HSE06 gives Si2GeC (Cm) a mean distance from C to its 4 nearest neighbours of 1.948 Å and a mean distance from Ge to its 4 nearest neighbours of 2.355 Å. r²SCAN gives C<sub>2</sub>Si<sub>3</sub> (Cm) a mean distance from C to its 4 nearest neighbours of 1.752 Å.